Formula, Symmetry, Functional, Result
Ga3Ir2Sr, Cmcm, r²SCAN, interband ε2 (0.5 eV) 57; interband ε2 (0.75 eV) 58; interband ε2 (1 eV) 46; interband ε2 (1.25 eV) 29; interband ε2 (1.5 eV) 20; interband ε2 (2 eV) 11
AlCuRhSc, F-43m, r²SCAN, interband ε2 (0.5 eV) 73; interband ε2 (0.75 eV) 50; interband ε2 (1 eV) 15; interband ε2 (1.25 eV) 13; interband ε2 (1.5 eV) 17; interband ε2 (2 eV) 7.5
Nb2WZr, P4/mmm, r²SCAN, interband ε2 (3 eV) 18; interband ε2 (5 eV) 19
Ni2Cu8Zn, C2/m, r²SCAN, interband ε2 (0.5 eV) 29; interband ε2 (0.75 eV) 13; interband ε2 (1 eV) 16; interband ε2 (1.25 eV) 18; interband ε2 (1.5 eV) 19; interband ε2 (2 eV) 15
BGa2Pt6, Fm-3m, r²SCAN, interband ε2 (3 eV) 18; interband ε2 (5 eV) 8.4
Pt4Cu5Al, P-1, r²SCAN, interband ε2 (3 eV) 11; interband ε2 (5 eV) 5.5
Ag3Sc4Zn, P4/mmm, r²SCAN, interband ε2 (0.5 eV) 78; interband ε2 (0.75 eV) 24; interband ε2 (1 eV) 14; interband ε2 (1.25 eV) 12; interband ε2 (1.5 eV) 11; interband ε2 (2 eV) 7.8
Hf4ZnC2Bi, P-6m2, r²SCAN, interband ε2 (0.5 eV) 78; interband ε2 (0.75 eV) 39; interband ε2 (1 eV) 37; interband ε2 (1.25 eV) 32; interband ε2 (1.5 eV) 25; interband ε2 (2 eV) 15
PbTe3, Im-3m, r2SCAN+rVV10, interband ε2 (3 eV) 8.3; interband ε2 (5 eV) 1.5
As7Cu9Mn3Nd2, P-6, r²SCAN, interband ε2 (0.5 eV) 15; interband ε2 (0.75 eV) 13; interband ε2 (1 eV) 15; interband ε2 (1.25 eV) 21; interband ε2 (1.5 eV) 26; interband ε2 (2 eV) 24
Ag8Ca3Sr, R3m, r²SCAN, interband ε2 (0.5 eV) 160; interband ε2 (0.75 eV) 49; interband ε2 (1 eV) 17; interband ε2 (1.25 eV) 8.5; interband ε2 (1.5 eV) 6.2; interband ε2 (2 eV) 3.8
BiIn2, Immm, r2SCAN+rVV10, interband ε2 (3 eV) 9.3; interband ε2 (5 eV) 2.8